According to r2SCAN + a Boltzmann-Landauer line model, a polycrystalline fcc Au conductor line with an insulating liner 1 nm thick (aspect ratio of 2, T = 295 K, totally diffuse walls, grain length matching line width) (remark: not checked against measurements; some of the line model's inputs missed their lab checks; the functionals differ widely on the bulk resistivity; the grain boundaries' resistance may not be converged; the grain boundaries' resistance may depend on the cell) has a unit-length resistance of the line at a trench width of 8 nm of 1810 Ω/μm, a unit-length resistance of the line at a trench width of 10 nm of 858 Ω/μm, a unit-length resistance of the line at a trench width of 15 nm of 244 Ω/μm, a unit-length resistance of the line at a trench width of 20 nm of 106 Ω/μm, a unit-length resistance of the line at a trench width of 50 nm of 9.48 Ω/μm and a unit-length resistance of the line at a trench width of 12 nm of 481 Ω/μm. At the PBEsol + a Boltzmann-Landauer line model level, a polycrystalline C11b WSi2 interconnect line with a 1 nm nonconducting liner (aspect ratio of 2, T = 295 K, totally diffuse walls, grain length matching line width) (remark: not checked against measurements; some of the line model's inputs missed their lab checks; the grain boundaries' resistance may depend on the cell; the grain boundaries' resistance may not be converged; another form of a grain boundary would change it) shows a unit-length resistance of the line at a trench width of 8 nm of 38800 Ω/μm, a unit-length resistance of the line at a trench width of 10 nm of 17500 Ω/μm, a unit-length resistance of the line at a trench width of 15 nm of 4470 Ω/μm, a unit-length resistance of the line at a trench width of 20 nm of 1780 Ω/μm, a unit-length resistance of the line at a trench width of 50 nm of 113 Ω/μm and a unit-length resistance of the line at a trench width of 12 nm of 9360 Ω/μm. According to r2SCAN + a Boltzmann-Landauer line model, a polycrystalline fcc Ir conductor line with an insulating liner 1 nm thick (trench twice as deep as wide, 295 K, diffuse walls, grain length a third of the conductor's width) (remark: not checked against measurements; some of the line model's inputs missed their lab checks; the functionals differ widely on the bulk resistivity) has a unit-length resistance of the line at a trench width of 12 nm of 1110 Ω/μm. According to r2SCAN + a Boltzmann-Landauer line model, a polycrystalline L12 Al3Sc interconnect line with no liner (aspect ratio of 2, T = 295 K, totally diffuse walls, grain length matching line width) (remark: not checked against measurements; some of the line model's inputs missed their lab checks; the grain boundaries' resistance may depend on the cell) has a unit-length resistance of the line at a trench width of 8 nm of 3220 Ω/μm, a unit-length resistance of the line at a trench width of 10 nm of 1710 Ω/μm, a unit-length resistance of the line at a trench width of 15 nm of 551 Ω/μm, a unit-length resistance of the line at a trench width of 20 nm of 251 Ω/μm and a unit-length resistance of the line at a trench width of 50 nm of 23.2 Ω/μm. At the LAK + a Boltzmann-Landauer line model level, a polycrystalline CsCl-type NiAl interconnect line with a 0.5 nm nonconducting liner (trench twice as deep as wide, 295 K, diffuse walls, grains as long as the conductor is wide) (remark: not checked against measurements; some of the line model's inputs missed their lab checks; the grain boundaries' resistance may not be converged; the grain boundaries' resistance may depend on the cell) shows a unit-length resistance of the line at a trench width of 8 nm of 2380 Ω/μm, a unit-length resistance of the line at a trench width of 10 nm of 1230 Ω/μm, a unit-length resistance of the line at a trench width of 15 nm of 389 Ω/μm, a unit-length resistance of the line at a trench width of 20 nm of 179 Ω/μm and a unit-length resistance of the line at a trench width of 50 nm of 18.1 Ω/μm.